Compound; Symmetry; System; Method; Remark; Result
Ge; -; substitutional Sn adjacent to substitutional Sb (SnGe–SbGe), at the measured lattice, charge +1, atom: Sn with 3 Ge at 2.58 Å and 1 Sb at 2.76 Å, part of the defect; DFT-r2SCAN; -; ground-state partial charge on tin from Bader analysis 0.32 e
amorphous InGaZnO4 surface at a coverage of 6.9 OH per nm²; -; "O atom (in C6H15O3Ti; bonded to C and Ti, and to Ga of the surface) of the adsorbed product of the step O-Ti(OiPr)3* + H2O → O-Ti(OH)(OiPr)2* + iPrOH (earlier: Ti(OiPr)4 binds at O-H and loses OiPr as iPrOH), coverage 0.86 per nm²"; HSE06 ΔSCF on r²SCAN+rVV10 geometries; "not checked against measurements; one small patch, and a learned potential made the glass; the surface is metastable, as it has a lower form; the product may have lower forms"; ΔEB(O 1s) relative to O bonded to C and Ti in the free TTIP molecule 0.24 eV
α-cristobalite SiO2(101) with 4.9 single silanols per nm²; -; "O atom (in C3H9O4Si; bonded to C and Si; accepting an H bond from O) of the adsorbed product of the step O-SiMe2(OMe)* + O3 → O-SiMe(OMe)(OOOMe)* (earlier: SiMe2(OMe)2 binds at O-H and loses OMe as MeOH), coverage 0.61 per nm²"; r²SCAN ΔSCF on r²SCAN+rVV10 geometries; "not checked against measurements; the product may have lower forms"; "core-level O 1s binding-energy shift (relative to O bonded to C and Si in gaseous SiMe2(OMe)2) 0.83 eV; initial-state part of the O 1s shift (relative to O bonded to C and Si in gaseous SiMe2(OMe)2) 1.49 eV; final-state (screening) part of the O 1s shift (relative to O bonded to C and Si in gaseous SiMe2(OMe)2) -0.66 eV"
HCOOH* dissociation into HCOO* + H* on the Ru(0001) surface at an acac coverage of 2.5 nm⁻²; -; 1.59 nm² cell, acac: acetylacetonate; RPBE//rev-vdW-DF2; "the clean surface's cell may differ in width; the top lies below the separated reactants or products"; transition-state energy relative to that on the clean surface, both referenced to the gas phase 0.24 eV
monoclinic HfO2; -; S atom occupying an O lattice site adjacent to a Lu atom occupying a Hf lattice site (SO–LuHf), charge +3, on the O site with 3 Hf at 2.04 to 2.14 Å; DFT-r2SCAN; -; "net atomic charge from Bader analysis for one O atom 3.8 Å from the center of the defect -1.35 e; net atomic charge from Bader analysis for one O atom 3.9 Å from the center of the defect -1.29 e; net atomic charge from Bader analysis for one O atom 4.0 Å from the center of the defect -1.33 e; net atomic charge from Bader analysis for one O atom 4.3 Å from the center of the defect -1.33 e; net atomic charge from Bader analysis for one Hf atom 4.7 Å from the center of the defect 2.67 e; net atomic charge from Bader analysis for one O atom 4.8 Å from the center of the defect -1.33 e"
initially unpassivated rhodium (100) surface with fluorine adsorbed to an areal density of 7.0 atoms/nm²; -; removal of one surface atom as Rh(g), 1.15 nm² cell; r²SCAN+rVV10; "not checked against measurements; an upper bound"; energy required for removal at the least strongly held site found, any ligands being taken from the surface 6.55 eV
hydroxylated hexagonal La2O3(0001), with 10.0 OH per nm²; -; etch step HF(g) → F (on 1 La) + H (on 1 OH), with the surface's La-O parted (HF splitting its H-F bond, starting over La and O), 1.20 nm² cell; rev-vdW-DF2//r²SCAN+rVV10; "not checked against measurements; other bonds change too; the surface has many forms, and lower ones may exist; the surface is metastable, as it has a lower form"; energy of the same dissociation from the separated reactants to its lowest product found, which may be bonded otherwise than in the equation -1.71 eV
aqueous cleavage of the Si-N bond of Si(OPO(OH)2)(OH)2-NHSiH3 (a cluster model of nitride in phosphoric acid) by HF with HCl; -; 3 further explicit waters, etchant at 1 mol/L, its parts already together, associative path; B3LYP-D4/C-PCM; "this method missed its lab check; ωB97M-V's Si-N barriers are far below those from measured etch rates"; ΔG(lower → upper point) at T = 25 °C using the barrier-determining pair from ωB97M-V 20.2 kJ mol⁻¹
anatase TiO2(001) ALD starting surface with 4.7 terminal hydroxyls (OH) per nm²; -; reaction O-H* + ZrCl4 → O-ZrCl3* + HCl (first ligand exchange), 1.28 nm² cell; transition-state theory on r²SCAN+rVV10; this method missed its lab check on barriers; "log10 k (s⁻¹) for barrier crossing from the adsorbed state, 100 °C 3.4; log10 k (s⁻¹) for barrier crossing from the adsorbed state, 200 °C 5.3; log10 k (s⁻¹) for barrier crossing from the adsorbed state, 300 °C 6.6; log10 k (s⁻¹) for barrier crossing from the adsorbed state, 400 °C 7.5"
Si; -; Ni interstitial adjacent to substitutional Zn (Ni_i–Zn_Si), in its lowest form at each charge; DD-r²SCAN; -; "relaxation volume (charge state -1, electron reservoir at the VBM) 7.1 Å3; ΔV_rel (q = -1, EF = EC) 9.8 Å3; (dE_f/dε_∥)_min over orientations, (001) biaxial strain, tension positive, q = -1, EF = E_VBM -69 meV/%; (dE_f/dε_∥)_max over orientations, (001) biaxial strain, tension positive, q = -1, EF = E_VBM -29 meV/%; strain sensitivity of the defect formation energy under [110] uniaxial tensile stress, signed minimum over orientations (q = -1, Fermi level at VBM) -54 meV/%; max ∂E_form/∂ε for [110] uniaxial stress, tension positive, maximum taken over orientations, charge state q = -1, εF = VBM 26 meV/%"
adsorbed (CH3)3CNH2 on Mo(110) with preadsorbed (CH3)3CN at 2.9 per nm²; -; 1.75 nm² cell; rev-vdW-DF2; this method missed its lab check on clean surfaces; Ead (negative = bound) -0.41 eV
amorphous indium gallium zinc oxide with an atomic ratio of In:Ga:Zn = 1:4:1; -; O atom (bonded to 1 In, 1 Ga and 1 Zn at 1.81 to 2.05 Å), defect-free, quenched sample 7; HSE06 on r²SCAN geometries; "such values missed their lab check; a learned potential made the glass"; C_Q (e²qQ/h) of ¹⁷O 5.75 MHz
a rearranged form of bare monoclinic ZrO2(001), after adsorbing 8.4 HBr per nm²; -; 1.07 nm² cell; r²SCAN+rVV10; a rebuilt layer, which a real surface needn't reach; "mean Bader charge before modification of surface Zr bonded to 1 Br of the added atoms 2.62 e; mean net atomic charge (Bader) after modification, surface Zr with 1 added Br neighbours 2.66 e; mean interatomic distance, prior to modification, along the Zr–O back bonds that stay intact, for surface Zr binding 1 added Br 2.136 angstrom; mean Zr–O back-bond length after modification, intact back bonds of surface Zr bonded to 1 added Br 2.141 angstrom"
reaction Ir(EtCp)(cod)* → Ir(cyclo[CCH2CH2CHCHCH2CH2CH])(EtCp)* + H* on Ir(111) precovered with 5.6 CO per nm²; -; 1.61 nm² cell, cod: 1,5-cyclooctadiene; harmonic transition-state theory on optB88-vdW//rev-vdW-DF2; "the same calculation in rev-vdW-DF2 missed its lab check on clean surfaces' barriers; the barrier may be too high, as the path starts above the reactants' lowest state; may be too fast, as any rise to the separated fragments isn't counted"; "log10 of the rate constant of the forward reaction in s⁻¹ at 200 °C 1.9; log10 of the rate constant of the forward reaction in s⁻¹ at 300 °C 3.7; log10 of the rate constant of the forward reaction in s⁻¹ at 400 °C 5.1"
W; Im-3m; randomly placed Mo atoms on W sites, 25.0 per 100 lattice sites; DFT-PBEsol; -; "density ρ 17.4 g/cm3; volumetric strain with respect to the ideal crystal with an equal number of sites (error bar of at least 0.5 percentage points) -0.6 %"
bixbyite In2O3; -; Zn atom occupying an In lattice site adjacent to a Ga atom occupying an In lattice site (ZnIn–GaIn), charge 0, spin 1/2, on the In site with 6 O at a mean 2.18 Å and the In site with 6 O at a mean 2.19 Å, about C1 symmetry, nucleus: In with 6 O at 2.13 to 2.27 Å, 4.83 Å from the atom with the most spin; r²SCAN on HSE06 geometries; "a lower, rearranged state exists; the sign means little, as η is near 1"; e²Qq/h of ¹¹⁵In 94.6 MHz
bare Cu(111); -; C atom (bonded to 2 H, C and Ru) of intact adsorbed RuCpEt(CO)2, coverage 1.14 per nm²; r²SCAN+rVV10; -; "bond length d(C-H) 1.09 angstrom; C-C bond distance 1.51 angstrom; bond length d(C-Ru) 2.20 angstrom; Δz above the uppermost heavy atom of the adsorbate-free surface 3.8 angstrom"
SiO2/Si0.75Ge0.25(001) strained to Si; -; Si dangling bond (backed by two Si and one Ge, a centre of the Pb family) with B in place of the Si near the interface, 0.9 Å into the Si0.75Ge0.25 from interface 1; DFT-r2SCAN; "one site in one model; one charge is only metastable; the same calculation in HSE06 missed its lab check"; ε(0/-1) − E_VBM, Si0.75Ge0.25 0.60 eV
IrSi; Pnma; F trapped at a vacancy of Ir, F next to 1 Si and 1 Ir, including the vacancy's formation, F taken from HF with release of H2, removed Ir referred to the pure element; DFT-r2SCAN; not checked against measurements; "E_sol (no ZPE) 2.75 eV; ZPE-corrected solution energy 2.70 eV"
bare α-Al2O3(0001); -; "C atom (bonded to 3 H and B; C-B 1.61 Å) of intact adsorbed BMe3, coverage 0.73 per nm²"; PBEsol ΔSCF on r²SCAN+rVV10 geometries; not checked against measurements; core-level C 1s binding-energy shift (relative to C bonded to 3 H and B in gaseous BMe3) -0.72 eV
4H-SiC; P63mc; N on C's site next to N on C's site, in its lowest form at each charge; DFT-r2SCAN; "the pair may not be bound; not checked against measurements"; "relaxation volume (charge state +2, electron reservoir at the VBM) -5.0 Å3; ΔV_rel (q = +2, EF = EC) -4.3 Å3; gradient of formation energy against tensile biaxial strain, (001) plane, charge +2, p-type limit (EF at VBM) 51 meV/%; strain sensitivity of the defect formation energy under [100] uniaxial tensile stress, signed minimum over orientations (q = +2, Fermi level at VBM) 17 meV/%; max ∂E_form/∂ε for [100] uniaxial stress, tension positive, maximum taken over orientations, charge state q = +2, εF = VBM 22 meV/%"
perovskite LaLuO3; -; (111) film at -2% biaxial strain, space group P21/c; DFT (LDA); not checked against measurements; "strain energy relative to the unstrained cell 37.1 meV per formula unit; ⟨σ∥⟩ (tension positive) -4.8 GPa"
CH3CH2O(a) → CH3CHO(a) + H(a) on the Pt(111) facet; -; -; harmonic transition-state theory on r²SCAN+rVV10//rev-vdW-DF2; the same calculation in rev-vdW-DF2 missed its lab check on barriers; "log10 of the rate constant of the forward reaction in s⁻¹ at 200 °C 11.4; log10 of the rate constant of the forward reaction in s⁻¹ at 300 °C 11.7; log10 of the rate constant of the forward reaction in s⁻¹ at 400 °C 11.9; log10 kb (s⁻¹ per site, unit coverages) at 300 °C 6.7"
dissociation of adsorbed Al(CH2CHCH2)(CH3)2 into adsorbed Al(CH2CHCH2)(CH3) and CH3 on the Al-terminated NiAl(100) surface; -; -; r²SCAN+rVV10//rev-vdW-DF2; the same calculation in rev-vdW-DF2 missed its lab check; "Ea from the adsorbed reactant 0.25 eV; transition-state energy relative to the gas-phase reactant -2.55 eV"